amorphous Sb27In9Se54S10; r²SCAN with HSE06's shift; theoretical Tauc optical gap: 1.626 eV; index of refraction at 1550 nm: 2.953
amorphous Al₃₃.₁La₃.₁Si₃.₁O₆₀.₆; r²SCAN+U with HSE06's shift (remark: a learned potential made the glass); theoretical Tauc optical gap: 6.024 eV; index of refraction at 633 nm: 1.708
amorphous Sb25As12Se51S12; r²SCAN with HSE06's shift; theoretical Tauc optical gap: 1.531 eV; index of refraction at 1550 nm: 2.956
amorphous Al₂₀.₁Si₁₃.₄La₃.₇O₆₂.₇; r²SCAN+U with HSE06's shift (remark: a learned potential made the glass); theoretical Tauc optical gap: 6.234 eV; index of refraction at 633 nm: 1.636
amorphous SbTeSe (atomic ratio Sb:Te:Se = 24:46:30); r²SCAN with HSE06's shift; theoretical Tauc optical gap: 0.911 eV; index of refraction at 1550 nm: 3.917
amorphous GaS (atomic ratio Ga:S = 26:74); r²SCAN with HSE06's shift; theoretical Tauc optical gap: 2.475 eV
amorphous Sb15Se54S31; r²SCAN with HSE06's shift; theoretical Tauc optical gap: 1.626 eV; index of refraction at 1550 nm: 2.616
amorphous AsSbSe (atomic ratio As:Sb:Se = 11:10:79); r²SCAN with HSE06's shift; theoretical Tauc optical gap: 1.561 eV; index of refraction at 1550 nm: 2.737
amorphous GeTeSe (atomic ratio Ge:Te:Se = 7:87:6); r²SCAN with HSE06's shift; theoretical Tauc optical gap: 0.667 eV
amorphous GaSbSe (atomic ratio Ga:Sb:Se = 11:7:82); r²SCAN with HSE06's shift; theoretical Tauc optical gap: 1.371 eV; index of refraction at 1550 nm: 2.785
amorphous GeSbTe (atomic ratio Ge:Sb:Te = 43:18:39); r²SCAN with HSE06's shift (remark: a learned potential made the glass; this method failed a lab check: Tauc gap, between like materials); theoretical Tauc optical gap: 0.306 eV
amorphous SbTeSeS (atomic ratio Sb:Te:Se:S = 24:28:28:20); r²SCAN with HSE06's shift; theoretical Tauc optical gap: 1.115 eV; index of refraction at 1550 nm: 3.295